Simulation summary

Gd$_{2}$MoO$_{6}$ [#121], external pressure of 16 GPa / mBEEF / maximum local spin moment: 6.820 Bohr magnetons
Cu$_{2}$NiSnO$_{4}$ [#10], ↑↓↑↓ spin order / PBEsol / maximum local spin moment: 1.483 Bohr magnetons / energy measured from the state obtained with initially parallel spins: -16.04 meV per Ni atom
Cs4RuO4 [C2/m] / HSE06 / maximum local spin moment: 1.379 Bohr magnetons
CrFBr$_{2}$ [#71], lattice parameters set to CrFCl$_{2}$ values / HSE06 / maximum local spin moment: 2.941 Bohr magnetons